Simulation summary

| crystal | system | method | remark | result |
|---|---|---|---|---|
| bare Cu(111) | ordered monolayer of the phosphonic acid C12H11O3P (R-PO(OH)2 → RPO3H* + ½ H2, R = biphenyl-4-yl), 3.64 molecules per nm², 1 per cell | BEEF-vdW on rev-vdW-DF2 geometries | this kind of calculation missed its lab check; such changes were mostly too negative | Φ<sub>coated</sub> − Φ<sub>uncoated</sub> -0.85 eV |
| bare Mo(110) | ordered monolayer of the phosphonic acid C2H7O3P (R-PO(OH)2 → RPO3H* + ½ H2, R = ethyl), 3.58 molecules per nm², 1 per cell | rev-vdW-DF2 | this kind of calculation missed its lab check; such changes were mostly too negative | Φ<sub>coated</sub> − Φ<sub>uncoated</sub> -2.13 eV |
| bare (0001) surface of α-Al<sub>2</sub>O<sub>3</sub> | ordered monolayer of the phosphonic acid C11H25O3P (R-PO(OH)2 → RPO3H* + H*, R = undecyl, H* on a surface anion), coverage 5.11 molecules nm⁻², 1 per surface cell | optB88-vdW on rev-vdW-DF2 geometries | this kind of calculation missed its lab check; such changes were mostly too negative; protons moved, so the layer isn't quite the equation's product; includes a rearrangement of the surface | Φ<sub>coated</sub> − Φ<sub>uncoated</sub> (step in E<sub>vac</sub> at zero band bending) -0.13 eV |
| clean W(110) | ordered monolayer of the thiol C11H24S (R-SH → RS* + ½ H2, R = undecyl), coverage 3.54 molecules nm⁻², 1 per surface cell | rev-vdW-DF2 | this kind of calculation missed its lab check; such changes were mostly too negative | Φ<sub>coated</sub> − Φ<sub>uncoated</sub> -1.76 eV |
| α-cristobalite SiO<sub>2</sub>(101) slab with a single-silanol surface coverage of 4.9 per nm² | ordered monolayer of the silanetriol C10H7F17O3Si (O-H* + R-Si(OH)3 → O-Si(OH)2R* + H2O, R = 1H,1H,2H,2H-perfluorodecyl), coverage 2.45 molecules nm⁻², 1 per surface cell | rev-vdW-DF2 | this kind of calculation missed its lab check; such changes were mostly too negative; the silanes aren't cross-linked | Φ<sub>coated</sub> − Φ<sub>uncoated</sub> (step in E<sub>vac</sub> at zero band bending) 0.88 eV |
| bare m-HfO<sub>2</sub>(-111) surface | ordered monolayer of the amine C6H7N (R-NH2 → RNH2*, R = phenyl), coverage 2.29 molecules nm⁻², 1 per surface cell | r²SCAN+rVV10 on rev-vdW-DF2 geometries | this kind of calculation missed its lab check; such changes were mostly too negative | Φ<sub>coated</sub> − Φ<sub>uncoated</sub> (step in E<sub>vac</sub> at zero band bending) -1.23 eV |
| clean Co(0001) | ordered monolayer of the alcohol C8H18O (R-OH → RO* + ½ H2, R = octyl), coverage 4.76 molecules nm⁻², 1 per surface cell | optB88-vdW on rev-vdW-DF2 geometries | this kind of calculation missed its lab check; such changes were mostly too negative; noisy by about 0.05 eV | Φ<sub>coated</sub> − Φ<sub>uncoated</sub> -2.03 eV |
| adsorbate-free TiN(100) | ordered monolayer of the phosphonic acid C8H19O3P (R-PO(OH)2 → RPO3* + H2, R = octyl), coverage 3.2 molecules nm⁻², 2 per surface cell | BEEF-vdW on rev-vdW-DF2 geometries | this kind of calculation missed its lab check; such changes were mostly too negative | Φ<sub>coated</sub> − Φ<sub>uncoated</sub> 0.90 eV |
| bare m-ZrO<sub>2</sub>(-111) surface | ordered monolayer of the carboxylic acid C11H5F17O2 (R-COOH → RCOO* + H*, R = 1H,1H,2H,2H-perfluorodecyl, H* on a surface anion), coverage 3.38 molecules nm⁻², 3 per surface cell | BEEF-vdW on rev-vdW-DF2 geometries | this kind of calculation missed its lab check; such changes were mostly too negative | Φ<sub>coated</sub> − Φ<sub>uncoated</sub> (step in E<sub>vac</sub> at zero band bending) -0.05 eV |
| clean anatase TiO<sub>2</sub>(101) surface | ordered monolayer of the phosphonic acid C10H6F17O3P (R-PO(OH)2 → RPO3H* + H*, R = 1H,1H,2H,2H-perfluorodecyl, H* on a surface anion), coverage 3.45 molecules nm⁻², 2 per surface cell | BEEF-vdW on rev-vdW-DF2 geometries | this kind of calculation missed its lab check; such changes were mostly too negative | Φ<sub>coated</sub> − Φ<sub>uncoated</sub> (step in E<sub>vac</sub> at zero band bending) 0.48 eV |
| clean Ru(0001) | ordered monolayer of the thiol C7H8S (R-SH → RS* + ½ H2, R = benzyl), coverage 3.17 molecules nm⁻², 1 per surface cell | rev-vdW-DF2 | this kind of calculation missed its lab check; such changes were mostly too negative | Φ<sub>coated</sub> − Φ<sub>uncoated</sub> -1.80 eV |
| bare monoclinic WO3(001) | ordered monolayer of the thiol C2H6S (R-SH → RS* + H*, R = ethyl, H* on a surface anion), 3.69 molecules per nm², 2 per cell | r²SCAN+rVV10 on rev-vdW-DF2 geometries | this kind of calculation missed its lab check; such changes were mostly too negative; protons moved, so the layer isn't quite the equation's product | Φ<sub>coated</sub> − Φ<sub>uncoated</sub> (step in E<sub>vac</sub> at zero band bending) -1.98 eV |
| adsorbate-free Cu<sub>2</sub>O(111) | ordered monolayer of the phosphonic acid C10H6F17O3P (R-PO(OH)2 → RPO3H* + H*, R = 1H,1H,2H,2H-perfluorodecyl, H* on a surface anion), coverage 1.61 molecules nm⁻², 1 per surface cell | optB88-vdW on rev-vdW-DF2 geometries | this kind of calculation missed its lab check; such changes were mostly too negative; a non-stoichiometric surface may be more stable; protons moved, so the layer isn't quite the equation's product; includes a rearrangement of the surface | Φ<sub>coated</sub> − Φ<sub>uncoated</sub> (step in E<sub>vac</sub> at zero band bending) -1.18 eV |
| Si(100)-(2×1), with one H on each dimer atom | ordered monolayer of the alkyne C12H5F17 (Si-H* + R-C≡CH → Si-CH=CHR*, R = 1H,1H,2H,2H-perfluorodecyl), 2.26 molecules per nm², 2 per cell | rev-vdW-DF2 | this kind of calculation missed its lab check; such changes were mostly too negative | Φ<sub>coated</sub> − Φ<sub>uncoated</sub> (step in E<sub>vac</sub> at zero band bending) 0.51 eV |
| bare Au(111) | ordered monolayer of the thiol C18H38S (R-SH → RS* + ½ H2, R = octadecyl), 3.92 molecules per nm², 2 per cell | r²SCAN+rVV10 on rev-vdW-DF2 geometries | this kind of calculation missed its lab check; without the metal adatoms that real thiolates bind; such changes were mostly too negative; without the herringbone reconstruction | Φ<sub>coated</sub> − Φ<sub>uncoated</sub> -1.37 eV |
| clean Ir(111) | ordered monolayer of the thiol C8H18S (R-SH → RS* + ½ H2, R = octyl), coverage 4.49 molecules nm⁻², 2 per surface cell | r²SCAN+rVV10 on rev-vdW-DF2 geometries | this kind of calculation missed its lab check; such changes were mostly too negative | Φ<sub>coated</sub> − Φ<sub>uncoated</sub> -2.09 eV |